Calculated properties

We ran r2SCAN with semicore states on an O atom (bonded to 1 In, 1 Ga and 1 Zn at 1.83 to 2.10 Å) (the lower in coupling of 2 such) in InGaZnO4 quenched into the amorphous state at 3 K ps⁻¹ (non-defective cell, melt-quench realization 1) (remark: such values missed their lab check; a learned potential made the glass) and found that its quadrupole coupling C_Q of ¹⁷O is 4.70 MHz.